Calculated properties

With r²SCAN+rVV10//rev-vdW-DF2, we obtain for Ni(CH2CHCH2)2 adsorbed on Ni-terminated δ-Ni2Si(100) (axes b < a < c) precovered with 13.4 Si per nm² (1.05 nm² cell) (remark: the same calculation in rev-vdW-DF2 missed its lab check on clean surfaces; the surface itself rearranges) an adsorbate binding energy (negative = attractive) of -3.51 eV.
With harmonic transition-state theory on rev-vdW-DF2, we obtain for the reaction IrCp(CO)2* + O* → IrCp(CO)* + CO2* on Ir(111) precovered with 5.0 O per nm² (1.61 nm² cell) (remark: this method missed its lab check on clean surfaces' barriers; an adsorbate's ring lies on the surface, and has nearly left its metal; may be too fast, as any rise to the separated fragments isn't counted) a log10 of the forward reaction rate per site in s⁻¹ at unit coverages and 200 °C of -3.9, a log10 of the forward reaction rate per site in s⁻¹ at unit coverages and 300 °C of -0.8 and a log10 of the forward reaction rate per site in s⁻¹ at unit coverages and 400 °C of 1.3.
Calculations on the exchange reaction GaH(CH3)2(g) + BH3(g) → GaH2(CH3)(g) + BH2CH3(g) with CCSD(T)//ωB97X-D3(BJ) (remark: not checked against measurements) yield a ΔH of reaction at 298 K of -16.0 kJ/mol.
Calculations on V_O near the orthorhombic HfO2(100)/amorphous SiO2 interface (2.1 Å into the amorphous SiO2 from interface 2, at a site bonded to 2 Si) with r²SCAN (remark: one site in one model; one charge is only metastable; the same calculation in HSE06 missed its lab check) yield a thermodynamic transition level (+1/0) with respect to the valence band maximum of orthorhombic HfO2 of -0.09 eV.
With r²SCAN+rVV10//rev-vdW-DF2, we obtain for the reaction HF* + O* → OH* + F* on Rh(100) (remark: not checked against measurements) a reaction energy for separately adsorbed reactants and products of -0.64 eV.
With HISS, we obtain for an interfacial As-vacancy–2H complex at the Al2O3/GaAs(001) interface with As termination (0.7 Å into the GaAs from interface 1, the upper As-terminated (001) face of GaAs against Al2O3) (remark: one site in one model; includes a wider rearrangement of the stack; the defect moves or rebonds away from this site; not checked against measurements) a passivation reaction energy relative to H2 molecules, with the Fermi level at GaAs midgap (negative if exothermic) of -1.15 eV.
With PBEsol, we obtain for Re_5/h-BN monolayer (lowest form found, unreacted with the surface) (remark: the same calculation in r2SCAN+rVV10 missed its lab check) a −E_form per atom of the adsorbed cluster, relative to isolated adatoms (positive = stable) of 4.59 eV, a dissociation energy for loss of one atom as an isolated adatom of 6.63 eV, a formation energy per metal atom (reference: bulk metal) of 4.10 eV, a per-atom atomization energy of the supported cluster, to free atoms and the bare surface of 4.69 eV and an energy cost of dividing into two surface-bound clusters with 3 and 2 atoms of 6.88 eV.
With PBEsol ΔSCF on r²SCAN+rVV10 geometries, we obtain for an I atom (bonded to H, and to Ru of the surface) of intact adsorbed HI on O(2×2)/Ru(0001) surface with hcp-site O at 1/4 ML coverage (coverage 0.99 per nm²) (remark: its lab check passed, but had no case like this; at best metastable, as a reacted form is lower) an I 3d5/2 BE (vs. EF, one-point calibration to experiment) of 620.68 eV.